First-principles data

## the gas-phase protolysis Rh(CH2CHCH2)(CO)2 + CH3SH → Rh(CH3S)(CO)2 + CH3CHCH2
ωB97X-D3(BJ) results
internuclear separation of the reacting Rh–C bond in the first reactant: 2.17 Å
Rh–C Mayer bond order in the first reactant (reacting bond): 1.51
atomic charge of Rh in the first reactant from Hirshfeld population analysis: 0.16 e
length of the reacting H–S bond in the second reactant: 1.34 Å
Mayer bond order of the reacting H-S bond in the second reactant: 0.98